First-principles data

Within r2SCAN+rVV10, Be(NO3)2 in I-42d, tetragonal is found to have a crystallographic density Dx of 1.19 g/cm^3, a decomposition energy (negative if stable) of 15 meV/atom and an atomization energy per atom of 4.23 eV per atom.
NaCdInSb2 in P2/m, monoclinic was studied in r2SCAN+rVV10, where its crystallographic density Dx equals 5.58 g/cm^3, its decomposition energy (negative if stable) equals 44 meV/atom, its atomization energy per atom equals 2.44 eV per atom and its N(EF) equals 0.02 per eV per atom.
CuMoO2 in R-3m, rhombohedral was studied in r2SCANh, where its crystallographic density Dx equals 7.47 g/cm^3 and its decomposition energy (negative if stable) equals 264 meV/atom.
Within r2SCAN+U+rVV10, CoSnO4 in R-3m, rhombohedral is found to have a crystallographic density Dx of 5.82 g/cm^3 and a decomposition energy (negative if stable) of 329 meV/atom.